{"compound": "Ac1 Mn1 O3", "space_group": "Imma", "method": "r²SCAN", "maximum local magnetic moment [μB]": 3.40, "μ0M [T]": 0.75, "abs(P(EF)) [%]": 100, "FM stabilisation energy against the most favourable competing order [meV per magnetic atom]": 30.1}